Compound & Symmetry & Method & Remark & Average linear CTE at 300 K [10⁻⁶/K] & Mean Gruneisen parameter ⟨γ⟩ (300 K) & experiment \\
\hline
fcc lanthanum & Fm-3m & PBE & doubtful & 5.920 & 0.379 & La (P63/mmc): linear thermal expansion coefficient 5.1 10⁻⁶/K (273 to 373 K), Grüneisen parameter 1 (approximate) \\